DFT results

Ca4Pd4ZnHg (#12) by DFT-LDA (remark: doubtful: it includes the strain energy of another functional's geometry) => formation energy -0.70 eV/atom
La3Tl3Se2STe3 (#8) by MACE-MPA-0 (machine-learned potential) => shear modulus (Hill average) 15.14 GPa, Young's modulus (Hill average) 38.51 GPa, highest zone-centre vibration of the computed cell 193.0 cm⁻¹, energy of mixing from LaTlSeTe and LaTlSTe in the R3m structure -1.563 meV/atom, Poisson's ratio (Hill average) 0.272, longitudinal speed of sound in a polycrystal 2.781 km/s
Y4C2SbAs (#187) by HSE06 hybrid DFT (remark: doubtful: it includes the strain energy of another functional's geometry) => formation energy -0.84 eV/atom
TiPt5P (P4/mmm) by r2SCAN meta-GGA => resistivity at 300 K 63.7 μΩ cm
PbB2Se2S2 (#5) by r2SCAN meta-GGA => mean electronic relative permittivity 7.792, long-wavelength refractive index (mean over directions) 2.791
Lu2PdAg (#123), under uniaxial strain of +1% in the [110] direction by r2SCAN meta-GGA => mean transverse strain -0.315 %
ordered PbS0.5Se0.5 (#12), under biaxial strain of -3% in the (001) plane by DFT (PBEsol) => lowest optical phonon at the zone centre (negative if imaginary) 43.14 cm⁻¹
CdPbBi2 (I-42d) by PET-OMAD-S (machine-learned potential) => lowest optical phonon at the zone centre (negative if imaginary) 16.69 cm⁻¹